DFT results

B2GP-PLYP-D3(BJ)//ωB97X-D3(BJ) gives the electron-impact fragmentation of CF₃SH gas into the cation CF₂SH⁺ and the atomic anion F⁻ (parent molecule: trifluoromethanethiol) (remark: not checked against measurements) a thermodynamic threshold energy at 0 K of 9.30 eV.

r²SCAN+rVV10//rev-vdW-DF2 gives *Al(C₂H₅)₂ + *ScI₃ → *Al(C₂H₅)₂I + *ScI₂ on the mixed Al/Sc-terminated Al₃Sc(111) surface (remark: this method puts whole depositions too far uphill; an adsorbate has partly split) a ΔrE for separately adsorbed species of 0.71 eV.

rev-vdW-DF2 gives the reaction Mo(HF)NF2* → MoNF2* + HF* on Mo/N-terminated β-Mo2N(001) (remark: this method puts whole depositions too far uphill) a ΔrE for separately adsorbed species of 0.12 eV.

PBEsol on rescaled r²SCAN geometries predicts that vacancy-trapped iodine in Cu (space group Fm3̄m) (I neighboring 12 Cu, incl. vacancy formation, μ_I from HI with H₂ as product) (remark: not checked against measurements) has a solution energy E_sol excluding zero-point energy of 2.58 eV and a zero-point-corrected dissolution energy (zero-point term from r²SCAN) of 2.59 eV.

r²SCAN gives nitrogen-site carbon adjacent to silicon-site carbon in beta-Si₃N₄ (space group P6₃/m) (charge +2, C1 but nearly Cs symmetry, atom: the defect's C with the longer distance to its nearest N, with 1 N, 1 C and 1 Si as neighbours) an on-site force constant along the stiffest axis (all other atoms fixed) of 43.0 eV/Å², an on-site force constant along the intermediate principal axis (all other atoms fixed) of 28.8 eV/Å² and a lowest eigenvalue of the single-atom Hessian (all other atoms frozen) of 10.6 eV/Å².

GGA-PBEsol predicts that cleavage along a (0001) plane doped with Pd at Co sites in Co (space group P6₃/mmc) (palladium sheet concentration 4.78/nm², equivalent to 1 in every 4 primitive planar cells, neutral supercell, split at an interlayer distance of 1.98 Å) (remark: this method missed its lab check) has a change in relaxed cleavage energy per palladium atom (energy of segregation from the crystal to the cleaved surface, negative means embrittlement) of -0.67 eV and a change in relaxed work of separation ΔW_sep/W_sep,0 relative to the pure crystal of -10.1 %.

CCSD(T)//PBE0-D3(BJ) predicts that the gas-phase reaction SeMe(OiPr) → SeMe + OiPr (remark: not checked against measurements) has a bond dissociation enthalpy at 298 K of 232.3 kJ/mol.

r²SCAN+rVV10 gives the reaction Hf(NEtMe)4 → C12H31HfN4* + H* (by C-H scission; Hf(NEtMe)4 = tetrakis(ethylmethylamido)hafnium) at a full inhibitor layer of aniline (bound by aniline → C6H6N* + ½ H2; 1.9 per nm²) on pristine Ru(0001) (cell footprint 1.57 nm²) a Bader charge of the reacting Ru atom at the transition state of 0.05 e, a Bader charge of the reacting C atom at the transition state of 0.32 e and a Bader charge of the reacting H atom at the transition state of -0.12 e.

r²SCAN ΔSCF on r²SCAN+rVV10 geometries gives a surface Al atom (bonded to 6 Ru and 3 Al, and to N of the adsorbate; 0.1 Å above the adsorbate-free surface's top heavy atom) beside intact adsorbed NH on clean RuAl(110) (coverage 1.00 × 10¹⁴ cm⁻²) (remark: its lab check passed, but had no case like this) an Al 2p3/2 relative binding energy (substrate line set to zero) of 0.42 eV, an Al 2p3/2 BE shift from the substrate line (initial-state part only) of 0.43 eV and a core-hole screening contribution to the Al 2p3/2 BE shift relative to the substrate signal of -0.01 eV.

PBEsol ΔSCF on r²SCAN+rVV10 geometries gives a C atom (in C4F5; bonded to 2 C and F) of reacted hexafluorobutadiene (split into C4F5 (on Si) and F (on Si)) on Si(100)-(2×1), with one OH and one H on each dimer, and every OH on the same side of the row (coverage 0.85 per nm²) (remark: not checked against measurements; other products may be lower) a core-level C 1s binding-energy shift (relative to C bonded to 2 C and F in gaseous C4F6) of -2.04 eV.

PBEsol on rescaled r²SCAN geometries gives cleavage along a (111) plane doped with Si at Pt sites in Pt (space group Fm3̄m) (silicon sheet concentration 3.72/nm², equivalent to 1 in every 4 primitive planar cells, neutral supercell, split at an interlayer distance of 2.27 Å) (remark: not checked against measurements) a relaxed work of separation W_sep (both surfaces combined) of 3.28 J/m².

LDA gives wurtzite AlN co-doped with 12.5% Mg and 12.5% Zr on the cation sublattice, with the dopants filling adjacent basal planes one after another (no external stress, supercell composition Al₃₆Mg₆Zr₆N₄₈, one polar domain) (remark: the same calculation in r2SCAN+rVV10 missed its lab check) a piezoelectric coefficient d33 of 7.2 pm/V, a piezoelectric coefficient d31 of -3.0 pm/V, a piezoelectric coefficient d15 of -7.2 pm/V and a film piezoelectric modulus d33,f under substrate clamping, along c of 4.80 pm/V.

r²SCAN with HSE06 band edges predicts that interstitial Pt in wurtzite ZnO (space group P63mc) (remark: a further charge may be stable; a lower state may be missing) has a maximum stable charge state of 4 e and a lowest stable charge state q of 2 e.

rev-vdW-DF2//r²SCAN+rVV10 gives the reaction O-H* + O-HfI3* → (O)2HfI2* + HI (later ligand exchange; following O-H* + HfI4 → O-HfI3* + HI; the grafted Hf is bonded to one O and one OH of the surface) on amorphous SiO₂ with a surface OH concentration of 4.1 per nm² (cell cross-section 1.45 nm² parallel to the surface) (remark: r2SCAN+rVV10 missed its lab check on barriers; one patch of a glass that a learned potential made) an energy barrier of 0.53 eV, a barrier for the back reaction of the adsorbed products of 0.33 eV and an energetic span of the reaction path, desorption included (largest rise from any state to a later one) of 0.57 eV.

LAK on r²SCAN geometries gives an In atom (bonded to 5 O at 2.07 to 2.21 Å) in low-density non-crystalline InGaZnO₄ (mass density 5.53 g/cm³) (defect-free, melt-quenched sample 3) (remark: such values missed their lab check, which had only other elements; a learned potential made the glass) a nuclear quadrupole interaction constant C_Q(¹¹⁵In) of 309 MHz.

B2GP-PLYP-D3(BJ)//ωB97X-D3(BJ) predicts that gaseous Y(NH2)3 (name: triamidoyttrium) (remark: not checked against measurements) has an ionization energy without geometry relaxation of 8.48 eV, an adiabatic ionization energy of 8.05 eV, an adiabatic electron affinity of 0.24 eV and a first VDE of the corresponding monoanion of 0.51 eV.